Calculated properties

At the PBEsol level, CoSbS [P213] ((001) in-plane biaxial strain of -2.4%, no out-of-plane cell relaxation) (remark: without LO-TO splitting) shows a top optical phonon of 376 cm⁻¹. At the MACE-MPA-0 (machine-learned potential) level, an isolated sheet of HfSe2 (uniaxial strain of +0.8% in the sheet plane, transverse to the shortest primitive vector) shows an energy relative to the unstrained cell of 0.521 meV/atom and a uniaxial stress, positive in tension of 0.496 N/m. According to LDA, SnCdO3 [C2/m] (+2% equibiaxial strain in (010)) has a mean electron mass of 0.11 electron masses. At the PBE level, MoCrO6 [P4/mmm] (at the lattice parameters of WMoO6) shows a net moment of 0.00 μB per atom. At the PBE level, AlInCu2Se4 [P-3m1] shows an elastic constant C44 of 2.96 GPa, a Poisson's ratio (Hill average) of 0.383 and a hole mass (harmonic mean over directions) of 0.635 m_e. At the LDA level, PbSi7C8 [P3m1] (P = 8 GPa) shows a lattice constant a of 3.100 Å, a lattice constant c of 20.48 Å, a density of 4.870 g/cm³, a mean distance to the nearest neighbour of 1.869 Å, a shortest distance from C to its first shell of neighbours of 1.801 Å and a longest distance from C to its first shell of neighbours of 1.891 Å. At the PBE level, marcasite-type FeP2 [Pnnm] shows a volume of 12.8 Å³ per atom. According to PBEsol, InLiCl4 [R-3m] (P = 4 GPa) (remark: without LO-TO splitting) has a top optical phonon of 358 cm⁻¹.